[r2SCAN meta-GGA] tetragonal ScMn₂Al₅ (#139): bandwidth of hyperbolic dispersion = 0.00 eV, chroma = 4, L* value = 78, a* value = 4, CIELAB b* = 0.0, minimum plasma energy over polarizations = 1.48 eV
[HSE06 hybrid DFT] cubic In₃GaP₄ (#215): assured hole density-of-states effective mass (HSE06) = 0.98 m₀